Calculated properties

[r²SCAN] orthorhombic Nb4W2TaMo3 in Amm2: cell volume per atom = 16.8 Å3/atom
[GGA-PBEsol] spinel ZnNi2O4: cell volume per atom = 9.7 Å3/atom